Computed values

At the PET-OMat-S (machine-learned potential) level, Zr2Nb2C3 in C2/m shows a volume of 13.9 Å³ per atom.
According to DFT (PBEsol), W2MoCo2Si4 in P3m1, No. 156 has a density of states within about 0.2 eV of the Fermi level of 0.326 states/eV per atom, a shear modulus (Hill average) of 51.86 GPa, a Young's modulus (Hill average) of 143.3 GPa, an elastic constant C11 of 260.2 GPa, an elastic constant C12 of 182.5 GPa and an elastic constant C13 of 155.9 GPa.